freestanding HfO2 membrane with (-111) faces and 6 cation layers, derived from the monoclinic P21/c polymorph, 2 substitutional Nd (surface-layer Hf site) and 1 V_O per 44 Å² supercell, clean slab | r2SCAN+rVV10 (remark: not checked against measurements) | average effective coordination number (ECN) of neodymium atoms: 5.45 | average Nd bond length: 2.329 angstrom | mean Nd Bader charge: 2.15 e | Nd–Nd NN distance: 3.57 angstrom | minimum distance r_min from Nd to the O vacancy site: 2.02 angstrom | average change in the vectors between bonded atoms far from any dopant: 0.00 angstrom